Simulation summary

An O atom (bonded to 2 In and 1 Ga; 3.09 Å from the defect) at an O vacancy holding one H (charge +1; as H on metal; the missing O was bonded to 1 In, 1 Ga and 2 Zn; nearest metals In at 2.0 Å, Zn at 2.1 Å, Zn at 2.3 Å, Ga at 2.5 Å and In at 3.6 Å) in amorphous indium gallium zinc oxide with an atomic ratio of In:Ga:Zn = 3:2:1 was studied in DFT (r2SCAN) (remark: such values missed their lab check; a learned potential made the glass; includes a lasting rearrangement of the glass), where its ¹⁷O quadrupole coupling C_Q (eQV_zz/h) equals 3.82 MHz and its electric field gradient asymmetry parameter equals 0.17. the gas-phase protolysis Ni(OH)Cl + H2O → Ni(OH)2 + HCl was studied in collision-limit rate theory on PBE0-D3(BJ)//ωB97X-D3(BJ) (remark: the same calculation in ωB97M-V missed its lab check on rates; no saddle was found, and the real rate may be far lower), where its upper-bound log₁₀[k∞(100 °C)/(cm³ molec⁻¹ s⁻¹)] equals -20.6, its upper-bound log₁₀[k∞(200 °C)/(cm³ molec⁻¹ s⁻¹)] equals -18.3, its upper-bound log₁₀[k∞(300 °C)/(cm³ molec⁻¹ s⁻¹)] equals -16.8 and its upper-bound log₁₀[k∞(400 °C)/(cm³ molec⁻¹ s⁻¹)] equals -15.7. N on O's site near the interface of amorphous Al2O3 on amorphous In3GaZn2O8 (6.9 Å into the amorphous In3GaZn2O8 from interface 1, at a site bonded to 1 Ga + 1 In + 2 Zn) was studied in hybrid DFT (HSE06) (remark: one site in one model; a metastable level; this method missed its lab check; includes rebonding), where its vertical charge transition level above the VBM of amorphous In3GaZn2O8 (charge 0 → -1) equals 2.27 eV, its E_relax after vertical transition (0 → -1) equals 1.25 eV, its vertical charge transition level above the VBM of amorphous In3GaZn2O8 (charge -1 → 0) equals 0.04 eV, its E_relax after vertical transition (-1 → 0) equals 0.98 eV and its 1D configuration coordinate offset ΔQ, charge states 0/-1 equals 5.1 amu^½ Å. Cu on Ga's site in zinc-blende GaAs [F-43m] (net spin 2 μB at charge 0 and 1 μB at charge -1) was studied in HSE06 + one-dimensional multiphonon theory (remark: from an extrapolated curve; such values missed their lab check badly, and real capture can be far faster), where its σp(T = 300 K) for direct multiphonon capture of a hole at a defect of charge -1 equals 4.9e-14 cm², its σp(T = 150 K) for direct multiphonon capture of a hole at a defect of charge -1 equals 2.7e-14 cm², its σp(T = 450 K) for direct multiphonon capture of a hole at a defect of charge -1 equals 6.6e-14 cm², its hole capture coefficient Cp at room temperature by direct multiphonon capture, initial charge state -1 equals 7.5e-07 cm³/s and its Ea(σp) near 300 K, q = -1 before capture equals 0.02 eV. the reaction MoH2Cp2* → MoHCp2* + H* on Mo(111) was studied in r2SCAN+rVV10//rev-vdW-DF2 (remark: this method puts whole depositions too far uphill; an adsorbate's ring lies on the surface, and has nearly left its metal), where its reaction energy E_rxn, non-interacting separate adsorbates equals -0.02 eV. Within binary-encounter-Bethe (BEB) theory on G0W0 levels//ωB97X-D3(BJ), gaseous SiMe(NH2)3 (name: triamino(methyl)silane) (remark: not checked against measurements) is found to have a total electron-impact ionization cross section Q_ion(70 eV) of 15.0 Å², a total electron-impact ionization cross section Q_ion(100 eV) of 14.6 Å², a total electron-impact ionization cross section Q_ion(200 eV) of 11.5 Å², a total electron-impact ionization cross section Q_ion(500 eV) of 6.75 Å² and a total electron-impact ionization cross section Q_ion(1000 eV) of 4.08 Å². Within PBE0-D3(BJ)/SMD//B3LYP-D4 with no outer waters, the aqueous conversion of [Ca(C2O4)(OH)(H2O)6]⁻ (distorted dodecahedral, singlet, ligand bound by 1 carboxyl O) to [Ca(C2O4)(OH)(H2O)5]⁻ (capped trigonal prismatic, singlet, ligand bound by 1 carboxyl O) (balanced by liquid water; ligand, in any protonation state: oxalate) (remark: not checked against measurements) is found to have a ΔG⦵ at 25 °C of -6.1 kJ mol⁻¹. Within LAK on r2SCAN geometries, a Zn atom (bonded to 4 O at 1.92 to 2.09 Å) in a-InZnO (In:Zn = 1:5) (defect-free, melt-quenched sample 3) (remark: such values missed their lab check; a learned potential made the glass) is found to have a C_Q (e²qQ/h) of ⁶⁷Zn of -21.2 MHz.